Computed values

At the r²SCAN level, Ru3Ir2NiAl2 (space group P4/mmm) shows a cell length a of 2.742 Å, a unit-cell parameter c of 14.05 Å, a mass density of 12.57 g/cc, a mean nearest-neighbour (NN) spacing of 2.590 Å and a separation of the closest pair of atoms of 2.485 Å.
According to r²SCAN, ordered In₀.₄Ga₀.₆As₀.₈Sb₀.₂ (space group I-4m2) has a cell length a of 4.190 Å, a unit-cell parameter c of 29.79 Å, a mass density of 5.462 g/cc, a mean nearest-neighbour (NN) spacing of 2.547 Å and a separation of the closest pair of atoms of 2.492 Å.
According to r²SCAN, Mn substituting for Ge (Mn_Ge) in L21 FeCo₂Ge (1/8 substitution) has a cell length a of 5.702 Å, an average of the 8 shortest interatomic distances from the doping site of 2.478 Å and a ΔV/V (per-atom volumes) of -0.095 %.
At the r²SCAN level, Bi substituting for Ti (Bi_Ti) in titanium zinc nitride (Ti₂ZnN) (space group P6₃/mmc) (6.25% Bi substitution) shows a cell length a of 3.012 Å, a unit-cell parameter c of 13.72 Å, an average of the 3 shortest interatomic distances from the doping site of 2.619 Å and a ΔV/V (per-atom volumes) of 3.596 %.
According to r²SCAN, BeHgS2 (space group R3m) has a cell length a of 3.749 Å and a unit-cell parameter c of 19.35 Å.
According to HSE06, Se substituting for Cl in Tl2TiFCl4 (space group P4/mmm) (1 in 16) has a cell length a of 7.611 Å, a unit-cell parameter c of 3.957 Å, an average distance from the impurity site to its closest neighbour of 2.302 Å and a ΔV/V (per-atom volumes) of 0.119 %.
Measurements on MgGeO3 (ilmenite, R-3) find a density of 4.97 g/cm³. At the HSE06+D3 level, MgGeO₃ (space group P2₁/m) shows a cell length a of 5.523 Å, a cell length b of 2.974 Å, a unit-cell parameter c of 7.459 Å, a mass density of 3.966 g/cc, a mean nearest-neighbour (NN) spacing of 1.785 Å and a conventional unit cell angle β of 97.87 degrees.
According to PBEsol, Zn substituting for Ni (Zn_Ni) in TiCoNi₂ intermetallic (space group P4/mmm) (1/16 substitution) has a cell length a of 3.505 Å, a unit-cell parameter c of 3.664 Å, an average of the 12 shortest interatomic distances from the doping site of 2.547 Å and a ΔV/V (per-atom volumes) of 0.631 %.
According to r²SCAN, P substituting for As (P_As) in Ni₅SiAs (space group P4/mmm) (1/4 substitution) has a cell length a of 3.588 Å, a unit-cell parameter c of 6.205 Å, an average of the 8 shortest interatomic distances from the doping site of 2.262 Å and a ΔV/V (per-atom volumes) of -1.395 %.
At the r²SCAN level, Ga substituting for Si in A15 V3Si (space group Pm-3n) (1 in 8) shows a cell length a of 4.688 Å, an average of the 12 shortest interatomic distances from the doping site of 2.667 Å and a ΔV/V (per-atom volumes) of 0.640 %.
According to HSE06, monoclinic Ba₂BiTaO₆ has a cell length a of 10.44 Å, a cell length b of 6.039 Å and a unit-cell parameter c of 6.093 Å.
According to rVV10, zirconium tungsten titanium telluride (Zr₂WTiTe₈) (space group C2/m) has a cell length a of 13.49 Å, a cell length b of 7.725 Å, a unit-cell parameter c of 6.665 Å, a mass density of 6.862 g/cc, a mean nearest-neighbour (NN) spacing of 2.832 Å and a conventional unit cell angle β of 90.26 degrees.